[r2SCAN] ZrCu4Ag(311) slab (space group #216): adsorption energy of whole CH4 in r2SCAN = -0.24 eV
[r2SCAN] ThNiGe2(131) slab (space group #63): adsorption energy of whole CH4 in r2SCAN = -0.23 eV
[r2SCAN] Sc3Zr2Bi3(0001) slab (space group #193): adsorption energy of whole CH4 in r2SCAN = -0.21 eV
[r2SCAN] defect spinel Zn2Ti3O8(100) slab: adsorption energy of whole CH4 in r2SCAN = -0.17 eV
[r2SCAN] YbCoGe2(110) slab (space group #63): adsorption energy of whole CH4 in r2SCAN = -0.28 eV
[r2SCAN] palladium monoselenide(101) slab (space group #131): adsorption energy of whole CH4 in r2SCAN = -0.23 eV
[r2SCAN] Hf2Rh2In(110) slab (space group #127): adsorption energy of whole CH4 in r2SCAN = -0.21 eV
[r2SCAN] SmNiSn(101) slab (space group #62): adsorption energy of whole CH4 in r2SCAN = -0.25 eV
[r2SCAN] YMoN2 (space group Pnma), (103) surface: adsorption energy of whole CH4 in r2SCAN = -0.09 eV
[r2SCAN] DyCu4Ag(111) slab (space group #216): adsorption energy of whole CH4 in r2SCAN = -0.21 eV
[r2SCAN] Mg14Rh6IrCu21(111) slab (space group #2): adsorption energy of whole CH4 in r2SCAN = -0.12 eV
[r2SCAN] RuIn15Sb16(114) slab (space group #119): adsorption energy of whole CH4 in r2SCAN = -0.18 eV
[r2SCAN] Os4GeSi3(100) slab (space group #4): adsorption energy of whole CH4 in r2SCAN = -0.22 eV
[r2SCAN] ErMn2Si2(001) slab (space group #139): adsorption energy of whole CH4 in r2SCAN = -0.11 eV
[r2SCAN] AlRhO3(0001) slab (space group #148): adsorption energy of whole CH4 in r2SCAN = -0.16 eV
[r2SCAN] Al6C3N2(0001) slab (space group #166): adsorption energy of whole CH4 in r2SCAN = -0.07 eV
[r2SCAN] Ba8SnO6 (space group Amm2), (100) surface: adsorption energy of whole CH4 in r2SCAN = -0.14 eV
[r2SCAN] dinickel boride(211) slab (space group #140): adsorption energy of whole CH4 in r2SCAN = -0.15 eV
[r2SCAN] Co2NiPt3(131) slab (space group #65): adsorption energy of whole CH4 in r2SCAN = -0.08 eV
[r2SCAN] trihafnium tetranitride(311) slab (space group #227): adsorption energy of whole CH4 in r2SCAN = -0.49 eV
[r2SCAN] Mo10Ru15Ir14Zn21(001) slab (space group #12): adsorption energy of whole CH4 in r2SCAN = -0.12 eV
[r2SCAN] Mg6Cr2RhV9O24(011) slab (space group #12): adsorption energy of whole CH4 in r2SCAN = -0.57 eV
[r2SCAN] CaPt2As(201) slab (space group #62): adsorption energy of whole CH4 in r2SCAN = -0.22 eV
[r2SCAN] Y2ScNi(010) slab (space group #62): adsorption energy of whole CH4 in r2SCAN = -0.16 eV